Simulation summary

Task: estimate the r2SCAN result for Pd2Al3 (space group P-3m1) (D513 structure, in tension along [0001], other stresses relaxed).
Answer: lateral strain ε_lat normal to the plane containing the load axis and [2-1-10] at 15% longitudinal tensile strain -3.9 %, lateral strain ε_lat normal to the plane containing the load axis and [2-1-10] at 17.5% longitudinal tensile strain -4.6 %, lateral strain ε_lat normal to the plane containing the load axis and [2-1-10] at 20% longitudinal tensile strain -5.3 % and lateral strain ε_lat normal to the plane containing the load axis and [2-1-10] at 22.5% longitudinal tensile strain -5.9 %

Task: estimate the r2SCAN result for WSi2 (tungsten silicide) (space group I4/mmm) (C11b-type structure, tensile axis [001], uniaxial stress state).
Answer: lateral strain ε_lat normal to the plane containing the load axis and [100] at 1% longitudinal tensile strain -0.2 %, lateral strain ε_lat normal to the plane containing the load axis and [100] at 2.5% longitudinal tensile strain -0.4 %, lateral strain ε_lat normal to the plane containing the load axis and [100] at 5% longitudinal tensile strain -0.8 % and lateral strain ε_lat normal to the plane containing the load axis and [100] at 7.5% longitudinal tensile strain -1.2 %

Task: estimate the r2SCAN result for TaN (space group P-6m2) (WC-type structure, in tension along [10-11], other stresses relaxed).
Answer: lateral strain in the [-12-10] direction at 1% elongation -0.2 %, lateral strain in the [-12-10] direction at 2.5% elongation -0.6 %, lateral strain in the [-12-10] direction at 5% elongation -0.9 %, lateral strain in the [-12-10] direction at 7.5% elongation -1.3 %, lateral strain in the [-12-10] direction at 10% elongation -1.7 % and lateral strain in the [-12-10] direction at 11.7% elongation -1.9 %

Q: What does r2SCAN give for SiC (carborundum) (space group P63mc) (polytype 4H, unconfined compression, loading axis [10-10])?
A: The lateral strain ε_lat parallel to [-12-10] at 0.8% axial shortening is 0.2 %, the lateral strain ε_lat parallel to [-12-10] at 2% axial shortening is 0.5 %, the lateral strain ε_lat parallel to [-12-10] at 4% axial shortening is 1.0 %, the lateral strain ε_lat parallel to [-12-10] at 6% axial shortening is 1.6 %, the lateral strain ε_lat parallel to [-12-10] at 8% axial shortening is 2.4 % and the lateral strain ε_lat parallel to [-12-10] at 10% axial shortening is 3.2 %.

Task: estimate the r2SCAN result for NiSi (space group Pnma) (MnP-type structure, axes b < a < c, in tension along [110], other stresses relaxed) (remark: the structure may change to another form before the highest stress).
Answer: lateral strain in the [001] direction at 12.8% elongation -0.5 %, lateral strain in the [001] direction at 13.1% elongation -0.4 %, lateral strain in the [001] direction at 13.8% elongation -0.6 %, lateral strain in the [001] direction at 15% elongation -0.9 % and lateral strain in the [001] direction at 17.5% elongation -1.4 %

Task: estimate the r2SCAN result for AlN (aluminium nitride) (space group P63mc) (wurtzite, uniaxial compression along [2-1-10], all other stress components relaxed).
Answer: lateral strain ε_lat parallel to [0001] at 0.8% axial shortening 0.1 %, lateral strain ε_lat parallel to [0001] at 2% axial shortening 0.4 %, lateral strain ε_lat parallel to [0001] at 4% axial shortening 0.7 %, lateral strain ε_lat parallel to [0001] at 6% axial shortening 1.0 %, lateral strain ε_lat parallel to [0001] at 8% axial shortening 1.3 % and lateral strain ε_lat parallel to [0001] at 10% axial shortening 1.6 %

Task: estimate the r2SCAN result for an ordered alloy with boron at a site fraction x = 1/16 on the germanium sublattice of Ge (germanium) (space group Fd-3m) (charge-neutral Ge15B cell with F-43m symmetry, under [111] uniaxial tensile stress, remaining stresses zero).
Answer: lateral strain in the [1-10] direction at 1% elongation -0.2 %, lateral strain in the [1-10] direction at 2.5% elongation -0.4 %, lateral strain in the [1-10] direction at 5% elongation -0.8 %, lateral strain in the [1-10] direction at 7.5% elongation -1.0 %, lateral strain in the [1-10] direction at 10% elongation -1.3 % and lateral strain in the [1-10] direction at 12.5% elongation -1.5 %

Q: What does r2SCAN give for C (carbon) (space group Fd-3m) (under [110] uniaxial compressive stress)?
A: The lateral strain ε_lat parallel to [001] at 0.8% axial shortening is 0.1 %, the lateral strain ε_lat parallel to [001] at 2% axial shortening is 0.2 %, the lateral strain ε_lat parallel to [001] at 4% axial shortening is 0.5 %, the lateral strain ε_lat parallel to [001] at 6% axial shortening is 0.7 %, the lateral strain ε_lat parallel to [001] at 8% axial shortening is 0.9 % and the lateral strain ε_lat parallel to [001] at 10% axial shortening is 1.2 %.

Q: What does r2SCAN give for RuAl (ruthenium monoaluminide) (space group Pm-3m) (under [110] uniaxial tensile stress) (remark: run without spin, though a magnetic state lies lower at the highest stress)?
A: The lateral strain ε_lat normal to the plane containing the load axis and [001] at 1% longitudinal tensile strain is -0.1 %, the lateral strain ε_lat normal to the plane containing the load axis and [001] at 2.5% longitudinal tensile strain is -0.3 %, the lateral strain ε_lat normal to the plane containing the load axis and [001] at 5% longitudinal tensile strain is -0.7 %, the lateral strain ε_lat normal to the plane containing the load axis and [001] at 7.5% longitudinal tensile strain is -1.0 %, the lateral strain ε_lat normal to the plane containing the load axis and [001] at 10% longitudinal tensile strain is -1.4 % and the lateral strain ε_lat normal to the plane containing the load axis and [001] at 12.5% longitudinal tensile strain is -1.9 %.

Task: estimate the r2SCAN result for InSb (indium monoantimonide) (space group F-43m) (under [111] uniaxial tensile stress).
Answer: lateral strain ε_lat normal to the plane containing the load axis and [1-10] at 1% longitudinal tensile strain -0.2 %, lateral strain ε_lat normal to the plane containing the load axis and [1-10] at 2.5% longitudinal tensile strain -0.5 %, lateral strain ε_lat normal to the plane containing the load axis and [1-10] at 5% longitudinal tensile strain -1.0 %, lateral strain ε_lat normal to the plane containing the load axis and [1-10] at 7.5% longitudinal tensile strain -1.4 %, lateral strain ε_lat normal to the plane containing the load axis and [1-10] at 10% longitudinal tensile strain -1.7 % and lateral strain ε_lat normal to the plane containing the load axis and [1-10] at 12.5% longitudinal tensile strain -1.9 %

Q: What does r2SCAN give for Mo (molybdenum) (space group Im-3m) (under [221] uniaxial tensile stress) (remark: past the first instability in r2SCAN)?
A: The lateral strain ε_lat normal to the plane containing the load axis and [1-10] at 22.5% longitudinal tensile strain is -6.6 %, the lateral strain ε_lat normal to the plane containing the load axis and [1-10] at 25% longitudinal tensile strain is -7.4 % and the lateral strain ε_lat normal to the plane containing the load axis and [1-10] at 27.5% longitudinal tensile strain is -8.4 %.

Q: What does r2SCAN give for HfO2 (space group P21/c) (baddeleyite structure, axes a < b < c, β = 100°, in compression along [001], other stresses relaxed) (remark: past the first instability in r2SCAN)?
A: The transverse strain perpendicular to the loading direction and to [010] at 20% compressive strain is 3.5 %, the transverse strain perpendicular to the loading direction and to [010] at 22% compressive strain is 4.3 %, the transverse strain perpendicular to the loading direction and to [010] at 24% compressive strain is 5.2 %, the transverse strain perpendicular to the loading direction and to [010] at 25% compressive strain is 5.7 % and the transverse strain perpendicular to the loading direction and to [010] at 25.5% compressive strain is 6.0 %.

Q: What does r2SCAN give for Al2O3 (space group R-3c) (corundum-type structure, in compression along [10-10], other stresses relaxed) (remark: past the first instability in r2SCAN)?
A: The lateral strain ε_lat parallel to [-12-10] at 20% axial shortening is 4.9 %, the lateral strain ε_lat parallel to [-12-10] at 22% axial shortening is 5.3 %, the lateral strain ε_lat parallel to [-12-10] at 24% axial shortening is 5.9 %, the lateral strain ε_lat parallel to [-12-10] at 25% axial shortening is 6.2 % and the lateral strain ε_lat parallel to [-12-10] at 25.5% axial shortening is 6.7 %.

Q: What does r2SCAN give for Ga2O3 (gallium sesquioxide) (space group C2/m) (isostructural with β-Ga2O3, a > c > b, 104° between a and c, [001] tensile strain under uniaxial stress conditions)?
A: The lateral strain ε_lat normal to the plane containing the load axis and [010] at 8.1% longitudinal tensile strain is -6.8 %, the lateral strain ε_lat normal to the plane containing the load axis and [010] at 8.4% longitudinal tensile strain is -7.7 %, the lateral strain ε_lat normal to the plane containing the load axis and [010] at 8.8% longitudinal tensile strain is -8.5 % and the lateral strain ε_lat normal to the plane containing the load axis and [010] at 10% longitudinal tensile strain is -10.9 %.

Q: What does r2SCAN give for LiNbO3 (lithium metaniobate) (space group R3c) (LiNbO3 prototype, [10-10] compression, all other stresses zero)?
A: The transverse strain perpendicular to the loading direction and to [-12-10] at 0.8% compressive strain is 0.2 %, the transverse strain perpendicular to the loading direction and to [-12-10] at 2% compressive strain is 0.5 %, the transverse strain perpendicular to the loading direction and to [-12-10] at 4% compressive strain is 1.0 %, the transverse strain perpendicular to the loading direction and to [-12-10] at 6% compressive strain is 1.6 %, the transverse strain perpendicular to the loading direction and to [-12-10] at 8% compressive strain is 2.3 % and the transverse strain perpendicular to the loading direction and to [-12-10] at 10% compressive strain is 3.0 %.

Q: What does r2SCAN give for Rh (elemental rhodium) (space group Fm-3m) (relaxed [100] tensile loading at a fixed hydrostatic pressure of −2 GPa, stress and strain measured from equilibrium at that pressure) (remark: run without spin, though a magnetic state lies lower at the highest stress; past the first instability in r2SCAN)?
A: The lateral strain in the [010] direction at 12.5% elongation is -3.0 %, the lateral strain in the [010] direction at 15% elongation is -3.5 %, the lateral strain in the [010] direction at 17.5% elongation is -4.1 %, the lateral strain in the [010] direction at 20% elongation is -4.7 %, the lateral strain in the [010] direction at 22.5% elongation is -5.1 % and the lateral strain in the [010] direction at 25% elongation is -5.5 %.

Task: estimate the r2SCAN result for Ta (elemental tantalum) (space group Im-3m) (under [211] uniaxial tensile stress).
Answer: lateral strain in the [01-1] direction at 12.5% elongation -5.8 %, lateral strain in the [01-1] direction at 15% elongation -7.0 % and lateral strain in the [01-1] direction at 16.2% elongation -8.6 %

Q: What does r2SCAN give for TiN (space group Fm-3m) (in compression along [111], other stresses relaxed)?
A: The lateral strain ε_lat parallel to [1-10] at 0.8% axial shortening is 0.2 %, the lateral strain ε_lat parallel to [1-10] at 2% axial shortening is 0.5 %, the lateral strain ε_lat parallel to [1-10] at 4% axial shortening is 1.1 %, the lateral strain ε_lat parallel to [1-10] at 6% axial shortening is 1.7 %, the lateral strain ε_lat parallel to [1-10] at 8% axial shortening is 2.3 % and the lateral strain ε_lat parallel to [1-10] at 10% axial shortening is 2.9 %.

Q: What does r2SCAN give for In (indium metal) (space group I4/mmm) (body-centred tetragonal structure, in tension along [100], other stresses relaxed) (remark: in r2SCAN the structure is unstable, or nearly so, even before it's strained)?
A: The lateral strain ε_lat normal to the plane containing the load axis and [010] at 1% longitudinal tensile strain is -1.0 %, the lateral strain ε_lat normal to the plane containing the load axis and [010] at 1.75% longitudinal tensile strain is -2.1 %, the lateral strain ε_lat normal to the plane containing the load axis and [010] at 2.1% longitudinal tensile strain is -2.6 % and the lateral strain ε_lat normal to the plane containing the load axis and [010] at 2.5% longitudinal tensile strain is -3.1 %.

Q: What does r2SCAN give for RuSi (space group Pm-3m) (in tension along [110], other stresses relaxed) (remark: past the first instability in r2SCAN)?
A: The lateral strain in the [001] direction at 7.5% elongation is -0.5 %, the lateral strain in the [001] direction at 10% elongation is -0.6 %, the lateral strain in the [001] direction at 12.5% elongation is -0.7 %, the lateral strain in the [001] direction at 15% elongation is -0.8 %, the lateral strain in the [001] direction at 17.5% elongation is -0.9 % and the lateral strain in the [001] direction at 20% elongation is -0.9 %.

Task: estimate the r2SCAN result for GaN (gallium mononitride) (space group P63mc) (wurtzite, [0001] tension at a fixed hydrostatic pressure of 8 GPa, other stress components relaxed, stress and strain relative to the hydrostatic state).
Answer: lateral strain in the [2-1-10] direction at 1% elongation -0.2 %, lateral strain in the [2-1-10] direction at 2.5% elongation -0.5 %, lateral strain in the [2-1-10] direction at 5% elongation -1.0 %, lateral strain in the [2-1-10] direction at 7.5% elongation -1.3 %, lateral strain in the [2-1-10] direction at 10% elongation -1.6 % and lateral strain in the [2-1-10] direction at 12.5% elongation -1.7 %

Q: What does r2SCAN give for Si3N4 (trisilicon tetranitride) (space group P63/m) (isostructural with β-Si3N4, [2-1-10] tensile strain under uniaxial stress conditions)?
A: The lateral strain ε_lat normal to the plane containing the load axis and [0001] at 23.8% longitudinal tensile strain is -8.3 % and the lateral strain ε_lat normal to the plane containing the load axis and [0001] at 25% longitudinal tensile strain is -8.6 %.

Q: What does r2SCAN give for NiAl (nickel monoaluminide) (space group Pm-3m) (under [110] uniaxial compressive stress)?
A: The lateral strain ε_lat parallel to [001] at 12% axial shortening is 14.8 % and the lateral strain ε_lat parallel to [001] at 14% axial shortening is 17.9 %.

Q: What does r2SCAN give for ZnO (space group P63mc) (wurtzite structure, in tension along [0001], other stresses relaxed)?
A: The lateral strain in the [2-1-10] direction at 15% elongation is -3.8 %, the lateral strain in the [2-1-10] direction at 16.6% elongation is -3.7 %, the lateral strain in the [2-1-10] direction at 17.5% elongation is -3.4 %, the lateral strain in the [2-1-10] direction at 18.1% elongation is -3.3 %, the lateral strain in the [2-1-10] direction at 18.8% elongation is -2.6 % and the lateral strain in the [2-1-10] direction at 20% elongation is 0.9 %.

Q: What does r2SCAN give for Ir (iridium) (space group Fm-3m) (constant hydrostatic P = 4 GPa, tension ∥ [100], other σij relaxed, σ and ε referenced to the state under P alone)?
A: The lateral strain ε_lat normal to the plane containing the load axis and [010] at 1% longitudinal tensile strain is -0.3 %, the lateral strain ε_lat normal to the plane containing the load axis and [010] at 2.5% longitudinal tensile strain is -0.7 %, the lateral strain ε_lat normal to the plane containing the load axis and [010] at 5% longitudinal tensile strain is -1.3 %, the lateral strain ε_lat normal to the plane containing the load axis and [010] at 7.5% longitudinal tensile strain is -1.8 % and the lateral strain ε_lat normal to the plane containing the load axis and [010] at 10% longitudinal tensile strain is -2.3 %.

Q: What does r²SCAN+rVV10 give for MoS2 (moly disulfide) (space group P63/mmc) (2H structure, tensile strain applied along [2-1-10], other strain components free to relax)?
A: The lateral strain ε_lat normal to the plane containing the load axis and [0001] at 1% longitudinal tensile strain is -0.3 %, the lateral strain ε_lat normal to the plane containing the load axis and [0001] at 2.5% longitudinal tensile strain is -0.7 %, the lateral strain ε_lat normal to the plane containing the load axis and [0001] at 5% longitudinal tensile strain is -1.4 %, the lateral strain ε_lat normal to the plane containing the load axis and [0001] at 7.5% longitudinal tensile strain is -2.1 %, the lateral strain ε_lat normal to the plane containing the load axis and [0001] at 10% longitudinal tensile strain is -3.0 % and the lateral strain ε_lat normal to the plane containing the load axis and [0001] at 12.5% longitudinal tensile strain is -4.0 %.

Task: estimate the r2SCAN result for GaAs (gallium monoarsenide) (space group F-43m) (relaxed [111] tensile loading at a fixed hydrostatic pressure of −2 GPa, stress and strain measured from equilibrium at that pressure).
Answer: lateral strain in the [1-10] direction at 1% elongation -0.1 %, lateral strain in the [1-10] direction at 2.5% elongation -0.3 %, lateral strain in the [1-10] direction at 5% elongation -0.6 %, lateral strain in the [1-10] direction at 7.5% elongation -0.8 %, lateral strain in the [1-10] direction at 10% elongation -0.9 % and lateral strain in the [1-10] direction at 12.5% elongation -1.0 %

Task: estimate the r2SCAN result for PtAl2 (platinum dialuminide) (space group Fm-3m) (fluorite lattice, pulled along [111], free to deform laterally and in shear).
Answer: lateral strain in the [1-10] direction at 15% elongation -5.2 %

Task: estimate the r2SCAN result for an ordered alloy with arsenic at a site fraction x = 1/32 on the silicon sublattice of Si (elemental silicon) (space group Fd-3m) (charge-neutral Si31As cell with I-43m symmetry, under [111] uniaxial tensile stress, remaining stresses zero) (remark: run without spin, though a magnetic state lies lower at the highest stress).
Answer: lateral strain in the [1-10] direction at 15% elongation -1.7 %, lateral strain in the [1-10] direction at 17.5% elongation -1.8 %, lateral strain in the [1-10] direction at 18.2% elongation -1.8 %, lateral strain in the [1-10] direction at 18.8% elongation -1.8 %, lateral strain in the [1-10] direction at 19.4% elongation -1.8 % and lateral strain in the [1-10] direction at 20% elongation -1.8 %

Task: estimate the r2SCAN result for CoSi2 (cobalt disilicide) (space group Fm-3m) (fluorite structure, uniaxial compression along [100], other stress components relaxed) (remark: past the first instability in r2SCAN).
Answer: lateral strain ε_lat parallel to [010] at 26% axial shortening 11.2 %, lateral strain ε_lat parallel to [010] at 28% axial shortening 12.7 % and lateral strain ε_lat parallel to [010] at 30% axial shortening 14.4 %